First-principles data

Experiment gives bulk CuCl (F-43m) a band gap of 3.5 eV (direct, approximate). With PBEsol, we obtain for the (10-10) surface plane of wurtzite copper(I) chloride (t_film = 6.6 Å) (remark: doubtful: the cells may differ in a second way, such as a distortion that only some of them made, so their differences needn't come from the stated change) a computed band gap of 1.6 eV.
In the lab, the (111) surface of Au (Fm-3m) shows a work function of 5.26 eV (fcc, single crystal, (111) face). With PBE, we obtain for the (111) surface plane of gold (t_film = 12.0 Å) a work function of 5.2 eV.
Calculations on a Hg substitutional on Al (Hg_{Al}) in GaAlAs2 in P3m1, No. 156 (-0.8% biaxial strain in the (0001) plane, 1/9 doping) with LDA (remark: doubtful: it includes the strain energy of another functional's geometry) yield a substitution energy of 1.8 eV.
With PBE, we obtain for Fe2CoNi2 in Cm a spin polarisation near the Fermi level of -56.20 % and a largest spin moment on one atom of 2.664 μB.
With PBEsol, we obtain for Ba3SrZr2Sn2O12 in I4mm a highest zone-centre vibration of the computed cell of 813.5 cm⁻¹.
With PBEsol, we obtain for the (010) surface of Ta3CN2 in Imm2 (9.0 Å film) a density of states within about 0.2 eV of the Fermi level of 0.503 states/eV per atom.
With PBE, we obtain for a (0001)-oriented slab of cobalt (about 12 Å thick, with iridium in place of the outermost cobalt) a mean distance to the nearest neighbour of 2.472 Å, a height between the outermost atoms of 10.35 Å and a distance from a replaced site to the nearest atom of the rest of the film of 2.603 Å.
With LDA, we obtain for the (100) surface plane of Fe3PtNi2 in Cmmm, No. 65 (t_film = 5.5 Å) a work function of 4.7 eV.